DFT results

Q: What does PBEsol on r²SCAN+rVV10 geometries give for a parallel-plate capacitor of wurtzite-type Al₀.₆₇Sc₀.₃₃N(0001) with both Al(111) plates grounded (8 cation planes thick, ordered alloy with zigzag chains of the rarer cation, fcc Al strained to fit the film, abrupt single-domain model, with 1 N removed and 1 O added for each outermost cation at its top interface, polarized away from the top interface) (remark: not checked against measurements; an electrode reconstructed in the reference capacitor)?
A: The shift in the top-electrode electron injection barrier, referenced to the stoichiometric interface is -0.34 eV.